Simulation summary

* SrSn5Te6(010) [C2/m, monoclinic], film thickness 6.7 Å: GGA-PBEsol surface energy σ 0.53 J/m^2
* SrO2 [Immm], (100) surface, 6.3 Å film: r²SCAN+D3(BJ)-ATM surface energy σ 1.01 J/m^2
* LaPtInGa2(100) [P4/nmm, tetragonal], film thickness 4.4 Å: GGA-PBEsol surface energy σ 1.12 J/m^2
* Fe2IrRh6(001) [C2/m, monoclinic], film thickness 19.3 Å: MACE-MPA-0 (machine-learned potential) surface energy σ 2.08 J/m^2
* ordered Mg0.5Zn0.5Sc(110) [P4/mmm, tetragonal], film thickness 7.0 Å: GGA-PBEsol surface energy σ 1.26 J/m^2
* Sc2CrC2(001) [C2/m, monoclinic], film thickness 11.0 Å: HSE03 (remark: doubtful: it includes the strain energy of another functional's geometry) surface energy σ 2.15 J/m^2
* Cs2ZrCl4Br2(110) [C2/m, monoclinic], film thickness 12.7 Å: r²SCAN+SOC (remark: doubtful: it includes the strain energy of another functional's geometry) surface energy σ 0.12 J/m^2
* Mg3Y3RhPd2(10-10) [P-62m, hexagonal], film thickness 12.6 Å: optPBE-vdW (remark: doubtful: it includes the strain energy of another functional's geometry) surface energy σ 1.18 J/m^2
* Fr2Zn2Te3 [C2/m], (010) surface, 4.5 Å film: GGA-PBEsol (remark: doubtful: the cells may differ in a second way, such as a distortion that only some of them made, so their differences needn't come from the stated change) surface energy σ 0.16 J/m^2
* MoIr3Al2(110) [P4/mmm, tetragonal], film thickness 10.2 Å: r2SCAN meta-GGA surface energy σ 2.69 J/m^2
* TiV5(100) [Cmmm, orthorhombic], film thickness 4.3 Å: r2SCAN meta-GGA surface energy σ 2.39 J/m^2
* GaNbO4 [P2/c], (010) surface, 16.7 Å film: GGA-PBEsol surface energy σ 1.17 J/m^2